Calculated properties

Q³ α-cristobalite SiO2(101) surface (4.9 SiOH nm⁻²), band of the C-C stretch of CH bonded to two C and Hf (the lower in wavenumber of 2 such; one mode per cell) at the reacting site after the step O-H* + Hf(MeCp)2Me(OMe) → O-Hf(MeCp)Me(OMe)* + MeCpH, supercell cross-section 1.6 nm² | rev-vdW-DF2 (remark: the product may have lower forms) | average length of the stretching bonds 1.423 Å